Computed values

formula  symmetry  case  method  remark  result
MgO  Fm-3m, #225  nearest-neighbor Sc<sub>Mg</sub>–Sc<sub>Mg</sub> pair, charge +1, spin 1/2, about D2h symmetry, nucleus: O with 6 Mg at 2.09 to 2.10 Å, 4.71 Å from the atom with the most spin, mean of 2 alike  DD-PBE0 on HSE06 geometries  -  isotropic ¹⁷O HFCC -1.93 MHz; ¹⁷O dipolar hyperfine coupling T (A∥ = a<sub>iso</sub> + 2T) -0.27 MHz; ¹⁷O quadrupolar coupling constant C<sub>Q</sub> 0.31 MHz; atomic spin population (Voronoi partitioning) 0.002 electrons
OH-terminated amorphous HfO<sub>2</sub> (6.7 OH nm⁻²)  -  band of the bend of OH bonded to Hf (mixed with the bend of OH bonded to two Hf; Hf-O stretch of OH bonded to two Hf; the lower in wavenumber of 2 such; one mode per cell), cell covering 1.2 square nanometres  rev-vdW-DF2  not checked against measurements; one small patch, and a learned potential made the glass  absolute IR intensity A per cell (E-field perpendicular to the surface) 6.7 km/mol
reaction SiHCl3* → SiCl3* + H* on Si-terminated MnP-type RhSi(011) (axes b < a < c) precovered with 3.8 PF3 per nm²  -  1.58 nm² of surface per periodic cell  harmonic transition-state theory on optB88-vdW//rev-vdW-DF2  the same calculation in rev-vdW-DF2 missed its lab check on clean surfaces' barriers; may be too fast, as any rise to the separated fragments isn't counted  log10(k<sub>f</sub>/s⁻¹) at 200 °C 7.4; log10(k<sub>f</sub>/s⁻¹) at 300 °C 8.1; log10(k<sub>f</sub>/s⁻¹) at 400 °C 8.6; log10(reaction probability per collision from the gas) at 300 °C, site blocking by the layer ignored -3.3
rhombohedral AlLaO<sub>3</sub>  -  point defect Re<sub>Al</sub>  DD-RSH-CAM  -  nearest-neighbour Re–O distance, charge state +1 1.98 Å; Re dopant offset from the lattice site at q = +1 0.00 Å; nearest-neighbour Re–O distance, charge state 0 2.02 Å; Re dopant offset from the lattice site at q = 0 0.00 Å; nearest-neighbour Re–O distance, charge state -1 2.06 Å; Re dopant offset from the lattice site at q = -1 0.00 Å
SiC  P6<sub>3</sub>mc, #186  interstitial B at the Si core of the basal 90° Shockley partial, 4H polytype, Burgers vector 1/3⟨1-100⟩, line along ⟨11-20⟩, glide plane (0001), core structure: glide set, with the double-period reconstruction, one defect per 12.3 Å of line  DFT (r2SCAN)  -  d<sub>NN</sub>(B) at the dislocation core, q = +1 1.49 Å; Löwdin Q(B), core site, charge state +1 -0.40 e; distance from the dislocation core center to the most stable site, q = +1 0.6 Å; excess Voronoi volume, in the undecorated dislocation core, of the lowest-energy site for defect charge +1 7.9 %
H-saturated Si(111) (one H per top Si) after 7.8 nm⁻² of exchange, Cl replacing H  -  one impact of a neutral 50 eV Ar atom, normal incidence, b(Cl) = 1.72 Å and b(Si) = 1.72 Å, with Cl 2.1 Å above the top and Si at it, T<sub>s</sub> = 0 K, taken at maximum projectile force  r2SCAN+rVV10 on r2SCAN geometries  not checked against measurements; one trajectory, not a mean  potential energy relative to the slab at rest and the projectile at infinity 26.44 eV
amorphous Ga-Zn oxide (Ga:Zn = 2:1)  -  O atom (bonded to 2 Ga and 1 Zn; 3.65 Å from the defect) at interstitial H (charge -1; as H on metal; nearest metals Ga at 1.6 Å, Zn at 1.9 Å, Ga at 3.0 Å, Ga at 3.3 Å and Ga at 3.6 Å)  DFT (r2SCAN)  not checked against measurements; a learned potential made the glass; usually not the lowest form at this charge; includes a lasting rearrangement of the glass; without the cell's charged background, about 0.2 eV higher per unit of positive charge; with the core hole its sign may differ  O 1s BE shift (initial state only) vs. mean O BE of the defect-free film 0.12 eV; initial-state contribution to the O 1s binding energy shift, referenced to the same atom with no defect present -0.30 eV
product complex (PC) for the ligand exchange SnHCl<sub>3</sub>(g) + AlH<sub>3</sub>(g) → SnH<sub>2</sub>Cl<sub>2</sub>(g) + AlH<sub>2</sub>Cl(g)  -  total electron spin 0  ωB97X-D3(BJ)  -  S − S(separated reactants) at 298 K and 1 bar -134.8 J/(mol K); chlorine–aluminum interatomic distance for the additional bond joining the reactants 2.38 Å; Cl-Al MBO (additional reactant–reactant bond) 0.51; Hirshfeld charge of the first reactant fragment 0.02 e
IrCl3 adsorbed on Si-terminated IrSi(011) (axes b < a < c) precovered with 7.6 CH3 per nm²  -  1.57 nm² of surface per periodic cell  RPBE//rev-vdW-DF2  the same calculation in rev-vdW-DF2 missed its lab check on clean surfaces; the layer rearranges into a higher form than its reference, and a lower one may exist; it may split as it lands  ΔE<sub>ads</sub> (negative for stable adsorption) 0.10 eV
a Si dangling bond (backed by two Si and one O) near the interface of HfO2 on Si(001)  -  0.4 Å into the Si from interface 1, the upper (001) face of Si against HfO2, total charge 0, reaction: Si-H + H2O → Si-OH + H2  RPBE  one path at one site in one model; not checked against measurements  energy of the reaction end point, taking the isolated charge-neutral passivated site plus H<sub>2</sub>O(g) as zero 0.06 eV
α-cristobalite SiO<sub>2</sub>(101) slab with 4.9 single Si–OH groups per square nanometer of surface  -  reaction O-W(NtBu)2(NMe2)* + H2S → O-W(NtBu)2(SH)* + HNMe2 (co-reactant's ligand exchange; following O-H* + W(NtBu)2(NMe2)2 → O-W(NtBu)2(NMe2)* + HNMe2; the grafted W is bonded to one O of the surface), calculated in a cell of 1.63 square nanometers  transition-state theory on RPBE//r2SCAN+rVV10  r2SCAN+rVV10 missed its lab check on barriers; a lower path may exist  common logarithm of the reaction rate in s⁻¹ per open site under 1 Torr of reactant gas at 100 °C -14.4; common logarithm of the reaction rate in s⁻¹ per open site under 1 Torr of reactant gas at 200 °C -10.8; common logarithm of the reaction rate in s⁻¹ per open site under 1 Torr of reactant gas at 300 °C -8.4; common logarithm of the reaction rate in s⁻¹ per open site under 1 Torr of reactant gas at 400 °C -6.8
a shorted capacitor of polar (Pca21) ZrO2 (001) between W(110) electrodes  -  8 cation planes thick, bcc W strained to fit the film, abrupt single-domain model, polarization counted from cubic fluorite, with 1 O removed for each outermost cation at its top interface, polarized away from the top interface  TASK on r2SCAN+rVV10 geometries  not checked against measurements  change in the top electron barrier on going from the stoichiometric to the off-stoichiometric interface -0.33 eV
the aqueous cleavage of the Si-O bond of Si(CH2CH2CF3)(OH)2-OSiH3 (a cluster model of a low-k film or a silane's monolayer) by H3PO4  -  3 further explicit waters, etchant at 1 mol/L, a second alternative to the lowest path found, associative path  ωB97M-V/SMD//B3LYP-D4  this method missed its lab check  Gibbs free energy barrier at 25 °C (largest rise from the reactants or any preceding minimum) 88.2 kJ mol⁻¹
gaseous ScCl3(PMe3)  -  name: trichloro(trimethylphosphine)scandium  binary-encounter-Bethe (BEB) theory on Hartree-Fock orbitals with an ωB97M-V threshold  not checked against measurements  total ionization cross section at an incident electron energy of 100 eV 23.0 Å²; total ionization cross section at an incident electron energy of 200 eV 17.9 Å²; total ionization cross section at an incident electron energy of 500 eV 10.4 Å²; total ionization cross section at an incident electron energy of 1000 eV 6.24 Å²
a single Bi adatom on bare CoSi2(111), ending in a Si-Co-Si trilayer  -  -  r2SCAN+rVV10  this method missed its lab check on barriers  ΔE<sub>hop</sub>, easy direction 0.625 eV
TaH(NH3)Cp2 adsorbed on N-terminated ε-TaN(10-11)  -  -  rev-vdW-DF2  this method missed its lab check; an adsorbate's ring lies on the surface, and has nearly left its metal  ΔE<sub>form</sub> (ref. Ta(s), CH<sub>4</sub>(g), NH<sub>3</sub>(g), H<sub>2</sub>(g)) 7.20 eV
amorphous Ga<sub>2</sub>O<sub>3</sub> (a-Ga<sub>2</sub>O<sub>3</sub>)  -  O atom (bonded to 3 Ga; to 2 Ga without the defect; 3.76 Å from the defect) at an O vacancy (charge +2; the missing O was bonded to 3 Ga; nearest metals Ga at 1.9 Å, Ga at 2.4 Å, Ga at 2.7 Å, Ga at 3.0 Å and Ga at 3.2 Å)  HSE06 on r2SCAN geometries  such values missed their lab check; a learned potential made the glass  ¹⁷O quadrupole coupling constant (C_Q) 6.26 MHz
Ru(C6H6)(chd) adsorbed on Ru(10-15) precovered with 1.2 chd per nm²  -  1.69 nm² cell, chd: 1,3-cyclohexadiene  optB88-vdW//rev-vdW-DF2  the same calculation in rev-vdW-DF2 missed its lab check on clean surfaces; an adsorbate's ring lies on the surface, and has nearly left its metal; an adsorbed state may be short-lived  adsorption energy difference from the bare surface (positive if weaker) 0.72 eV
a-InGaO (In:Ga = 1:2)  -  Ga atom (neighbours O at 1.87, 1.92, 1.96 and 2.00 Å; H at 1.70 Å; nearest metal In at 3.05 Å; 1.7 Å from the defect) at an O vacancy with one H 2.7 Å away (charge -1; as H on metal; the missing O was bonded to 1 In and 2 Ga; the metals nearest to the vacant site are Ga at 0.8 Å, In at 2.3 Å, Ga at 2.8 Å, Ga at 3.2 Å and Ga at 3.5 Å)  DFT (r2SCAN)  such values missed their lab check; a learned potential made the glass; metals trap two of the electrons, and in HSE06 such forms are almost never as stable as charge +1  ⁷¹Ga C_Q 28.5 MHz; asymmetry parameter η of the electric field gradient tensor 0.04
clean Mo(110) surface  -  band of the symmetric Mo-Si stretch of SiH bonded to three Mo (one mode per cell) at the reacting site before the step SiH3* → SiH2* + H* (earlier: SiH4 dissociates at its bond to H), cell covering 1.1 square nanometres  DFT (PBEsol)  -  mean length of the bonds involved in the stretch 2.528 Å
amorphous Ta2O5 with 4.7 OH per nm²  -  Cl atom (in AlCl2; bonded to Al; accepting an H bond from O) of the adsorbed product of the step O-H* + AlCl3 → O-AlCl2* + HCl, coverage 0.79 per nm²  PBEsol ΔSCF on r2SCAN+rVV10 geometries  its lab check passed, but had no case like this; one small patch, and a learned potential made the glass; the surface is metastable, as it has a lower form; the product may have lower forms  Cl 2p3/2 binding energy (referenced to the vacuum level of the adsorbate-free surface, calibrated to one measured line) 203.16 eV
interstitial C near the interface of nitrided SiO2 on 4H-SiC(11-20)  -  0.9 Å into the 4H-SiC from interface 2, bonded to 1 O at charge +2, bonded to 1 N + 3 Si at charge -2, Fermi level at the VBM of 4H-SiC, against graphite  DFT (r2SCAN)  one site in one model; includes a wider rearrangement of the stack; not checked against measurements  E^f (q = -2) 10.02 eV
B<sub>2</sub>H<sub>6</sub> on Ge(100)-(2×1) bearing an OH–H pair on every dimer in the same-side (non-alternating) arrangement along the row  -  associative (non-dissociative) adsorption at 0.78 nm⁻²  r2SCAN+rVV10  not checked against measurements  binding energy to the surface (negative if bound) -0.31 eV
a Si dangling bond (backed by two Si and one O) near the interface of La-doped HfO2/SiO2 on Si(001)  -  0.4 Å into the Si from interface 4, the lower (001) face of Si against SiO2, total charge 0, reaction: Si• + H2 → Si-H + H  DFT (r2SCAN)  one path at one site in one model; the same calculation in HSE06 missed its lab check  E(separated products) − E(separated reactants) 1.00 eV